α-quartz germania, point defect Ti_{Ge}, charge +1, spin 1/2, about C1 symmetry, nucleus: Ti with 4 O at 1.76 to 1.99 Å, part of the defect, 1.99 Å from the atom with the most spin / HSE (remark: transition-metal guests' couplings missed their lab check; a lower, rearranged state exists; the orbital term is left out, and may be large) / dipolar hyperfine constant T for ⁴⁷Ti (A∥ = a_iso + 2T) -0.21 MHz
2H-aluminum nitride, (O_{N}–Ti_{Al}) defect complex, charge +1, spin 1/2, about Cs symmetry, nucleus: Ti with 3 N at 1.94 to 2.07 Å and 1 O at 2.10 Å, part of the defect and with the most spin / PBEsol on HSE06 geometries (remark: transition-metal guests' couplings missed their lab check; the orbital term is left out, and may be large) / dipolar hyperfine constant T for ⁴⁷Ti (A∥ = a_iso + 2T) 14.1 MHz
cubic magnesia in #225, (Ti_{Mg}–V_{O}) defect complex, charge +1, spin 1/2, about C2v symmetry, nucleus: Ti with 5 O at 2.01 to 2.13 Å, part of the defect and with the most spin / r²SCAN on HSE06 geometries (remark: transition-metal guests' couplings missed their lab check; the orbital term is left out, and may be large; in a test radical the isotropic part was over 25% off the all-electron value) / dipolar hyperfine constant T for ⁴⁷Ti (A∥ = a_iso + 2T) 15.2 MHz
β-gallium(III) oxide, (F_{O}–Ti_{Ga}) defect complex, charge +1, spin 1/2, on the O site with 3 Ga at a mean 1.91 Å and the Ga site with 6 O at a mean 2.00 Å, about C1 symmetry, nucleus: Ti with 5 O at 1.95 to 2.14 Å and 1 F at 2.14 Å, part of the defect and with the most spin / DD-PBE0 on HSE06 geometries (remark: transition-metal guests' couplings missed their lab check; the orbital term is left out, and may be large) / dipolar hyperfine constant T for ⁴⁷Ti (A∥ = a_iso + 2T) 17.9 MHz
ferroelectric orthorhombic hafnia, point defect Ti_{Hf}, charge +1, spin 1/2, about C1 symmetry, nucleus: Ti with 7 O at 1.89 to 2.26 Å, part of the defect, 2.14 Å from the atom with the most spin / PBEsol on HSE06 geometries (remark: transition-metal guests' couplings missed their lab check; a lower, rearranged state exists; the electron may be partly the host's own; the orbital term is left out, and may be large) / dipolar hyperfine constant T for ⁴⁷Ti (A∥ = a_iso + 2T) -0.09 MHz
beta-silicon nitride, (P_{Si}–Ti_{Si}) defect complex, charge -2, spin 1/2, about C1 symmetry, nucleus: Ti with 4 N at 1.93 to 1.99 Å, part of the defect and with the most spin / r²SCAN on HSE06 geometries (remark: transition-metal guests' couplings missed their lab check; the orbital term is left out, and may be large; in a test radical the isotropic part was over 25% off the all-electron value) / dipolar hyperfine constant T for ⁴⁷Ti (A∥ = a_iso + 2T) -13.3 MHz
m-zirconium dioxide, (Si_{Zr}–Ti_{Zr}) defect complex, charge -1, spin 1/2, about C1 symmetry, nucleus: Ti with 7 O at 2.01 to 2.37 Å and 1 Si at 2.84 Å, part of the defect and with the most spin / DD-PBE0 on HSE06 geometries (remark: transition-metal guests' couplings missed their lab check; the orbital term is left out, and may be large) / dipolar hyperfine constant T for ⁴⁷Ti (A∥ = a_iso + 2T) 16.5 MHz